Simulation summary

compound & case & functional & remark & initial-state Zn 1s binding-energy shift (relative to its element's mean in the defect-free film) [eV] & initial-state Zn 1s binding-energy shift (relative to the same atom without the defect) [eV] \\
\hline
amorphous InGaZnO4 & Zn atom (bonded to 4 O; 2.64 Å from the defect) at an O vacancy (charge +2; the missing O was bonded to 1 Ga and 2 Zn; nearest metals Zn at 2.6 Å, Zn at 2.8 Å, Zn at 2.9 Å, Ga at 2.9 Å and Ga at 3.5 Å) & r²SCAN & not checked against measurements; a learned potential made the glass; without the cell's charged background, about 0.2 eV higher per unit of positive charge; with the core hole its sign may differ & 0.75 & 0.37 \\